MgCo₂V₂O₈ (C2/m, no. 12), Ge atom occupying a vanadium lattice site, substituted fraction x = 1/4 / r2SCAN+rVV10 / net magnetic moment of the simulation cell (spin only): 13 Bohr magnetons / maximum local spin moment: 2.825 Bohr magnetons
Cs₂SiH₆ (Fm-3m, no. 225), neutral Cs vacancy, supercell of 36 atoms / vdW-DF / net magnetic moment of the simulation cell (spin only): 0.945 Bohr magnetons / maximum local spin moment: 0.042 Bohr magnetons
GaAl2Te3 (C2/m), Cd substituting for Al (next to 1 Al and 3 Te), 1 in 12 / rVV10 (remark: doubtful) / net magnetic moment of the simulation cell (spin only): 0.377 Bohr magnetons / maximum local spin moment: 0.060 Bohr magnetons
LiNbO3-type ZnSnO3 (R3c), Cd substituting for Sn, 1 in 8 / optB88-vdW / net magnetic moment of the simulation cell (spin only): 1.999 Bohr magnetons / maximum local spin moment: 0.183 Bohr magnetons